Formula, Space group, Case, Theory, Remark, Result
amorphous SiO2 with 4.1 OH per nm², -, "etch step (*O)3Si(OH) + H2O(g) + H2O(g) → (*O)2Si(OH)2 + *OH + H2O(g) (H2O breaking the Si-O back bond, with a second H2O as the proton's relay), at the Si that starts bonded to O at 1.60, O at 1.63, O at 1.64 and O at 1.64 Å, whose 1.64 Å bond breaks, 1.45 nm² cell", HSE06-D3(BJ)//r²SCAN+rVV10, "not checked against measurements; one patch of a glass that a learned potential made; one site of one small amorphous model; the surface is metastable, as it has a lower form", "co-adsorption energy of both molecules before reaction (negative if bound) -1.35 eV; reaction energy (from the separated reactants to the separated products) -0.46 eV; reaction energy (from the separated reactants to the separated products, at the best site found) -1.18 eV; reaction energy (from the separated reactants to the adsorbed products, before desorption) -0.86 eV"
pristine Pt(111), -, "tetrakis(ethylmethylamido)hafnium adsorbed, 1.07 nm² slab cell, gas phase at 10 Pa", transition-state theory on optB88-vdW//r²SCAN+rVV10, not checked against measurements; crowded by its periodic images; its electronic state is in doubt, "log10 of the equilibrium fractional coverage by the intact molecule, ignoring reactions (250 °C) 0.0"
amorphous InGaZnO4 with an areal OH density of 6.9 groups/nm², -, "reaction O-AlMe(OiPr)* + H2O → O-Al(OH)(OiPr)* + CH4 (co-reactant's ligand exchange; following O-H* + AlMe2(OiPr) → O-AlMe(OiPr)* + CH4; the grafted Al is bonded to two O of the surface), 1.16 nm² surface cell", transition-state theory on RPBE//r²SCAN+rVV10, r2SCAN+rVV10 missed its lab check on barriers; one patch of a glass that a learned potential made, "log10 of the rate of crossing the barrier in s⁻¹ (from the gas at 1 Torr, per free site, 100 °C) -9.3; log10 of the rate of crossing the barrier in s⁻¹ (from the gas at 1 Torr, per free site, 200 °C) -6.9; log10 of the rate of crossing the barrier in s⁻¹ (from the gas at 1 Torr, per free site, 300 °C) -5.4; log10 of the rate of crossing the barrier in s⁻¹ (from the gas at 1 Torr, per free site, 400 °C) -4.3; log10 of the rate constant of crossing the barrier in s⁻¹ (from the adsorbed state, 100 °C) -0.9; log10 of the rate constant of crossing the barrier in s⁻¹ (from the adsorbed state, 200 °C) 1.9"
Sr2Pb3, "P4/mbm, tetragonal", r2SCAN-optimized geometry, HSE06 + Boltzmann transport with a constant relaxation time, the same calculation in r2SCAN missed its lab check on Hall coefficients for a constant mean free path, ordinary weak-field Hall coefficient at 295 K (negative if electron-like) (field along a) 0.285 ×10⁻¹⁰ m³/C; ordinary weak-field Hall coefficient at 295 K (negative if electron-like) (field along c) 10.8 ×10⁻¹⁰ m³/C; ordinary weak-field Hall coefficient at 295 K (negative if electron-like) (averaged over directions) 3.80 ×10⁻¹⁰ m³/C
gas-phase reaction WF6 + Si(OH)(CH3)(OSiH3)2 → W(OSi(CH3)(OSiH3)2)F5 + HF, -, second reactant: a molecular model of a silanol beside a methyl; surface modeled: a low-k organosilicate, PW6B95-D3(BJ)//ωB97X-D3(BJ), not checked against measurements, "activation enthalpy at 298 K (from separated reactants, singlet path) 40.2 kJ/mol"
dissociative electron attachment to gas-phase CuCl yielding Cl⁻ and Cu, -, -, CCSD(T)//ωB97X-D3(BJ), not checked against measurements, thermochemical threshold energy at 0 K 0.22 eV
Si-N bond breaking by F⁻(aq) in SiCN modeled as a Si(NH2)3-NHCH3 cluster, -, "plus 3 explicit H2O, etchant conc. 1 M, proceeding associatively", PBE0-D3(BJ)/SMD//B3LYP-D4, this method missed its lab check; ωB97M-V's Si-N barriers are far below those from measured etch rates, "Gibbs energy barrier at 25 °C (largest rise from the reactants or any minimum reached first) 75.3 kJ/mol; log10 of the Eyring rate per bond in s⁻¹ (25 °C, 1 mol/L of etchant) -0.4"
extra Ni atom at an interstitial site inside free-standing monolayer InSe, -, -, HSE, -, most stable charge with Fermi level in mid gap 1 e; highest stable charge 1 e; lowest stable charge 0.00 e
H_i near the interface of Al0.25Ga0.75N grown pseudomorphically on GaN(0001), -, "depth 5.3 Å in GaN from interface 1 between Ga-face (0001) GaN and Al0.25Ga0.75N, coordinated by 1 N at q = +1, by 3 Ga at q = -1", HSE, one site in one model; one charge is only metastable; this method missed its lab check, transition level above valence band of GaN (+1/0) 3.72 eV; transition level below conduction band of GaN (+1/0) -0.51 eV; transition level above valence band of Al0.25Ga0.75N (+1/0) 3.99 eV; transition level below conduction band of Al0.25Ga0.75N (+1/0) -0.27 eV
unsupported 6-cation-layer ZrO2 (001) slab cleaved from the monoclinic P21/c phase, -, "1 HCl(ads) per side per cell, cell area 27 Å²", r²SCAN+rVV10, not checked against measurements, surface stress along the cell's 5.13 Å edge (positive if tensile) 0.91 N/m; surface stress perpendicular to the cell's 5.13 Å edge (positive if tensile) -1.83 N/m; magnitude of the shear surface stress along the cell's 5.13 Å edge 1.65 N/m
amorphous In-Ga-Zn oxide (In:Ga:Zn = 1:1:4), -, "Ga atom (bonded to 5 O; 2.98 Å from the defect) at interstitial H (charge -1; as a hydroxyl; nearest metals Zn at 2.5 Å, In at 2.5 Å, Zn at 2.6 Å, Zn at 2.6 Å and In at 2.7 Å)", r²SCAN, "such values missed their lab check; a learned potential made the glass; it may ionize in a larger cell; metals trap two of the electrons, and in HSE06 such forms are almost never as stable as charge +1; includes a lasting rearrangement of the glass; the sign means little, as η is near 1", quadrupole coupling C_Q of ⁷¹Ga -21.3 MHz; field-gradient asymmetry η 0.98
molybdenum disilicide, "I4/mmm, tetragonal", "C11b-type, stress-relaxed (110)[1-11] shear, constant hydrostatic P = 8 GPa, stress and strain referenced to the unsheared crystal at P", RPBE, not checked against measurements, ideal shear strength (first peak of the true stress) 30.3 GPa; engineering shear strain at the peak stress 24.5 %